DFT results

According to HSE03, Cs₃RbIrCuC₄ [#156] (remark: doubtful: it includes the strain energy of another functional's geometry) has an energy of mixing from Rb4IrCuC4 and Cs4IrCuC4 in the P-3m1 structure of 2.905 meV/atom.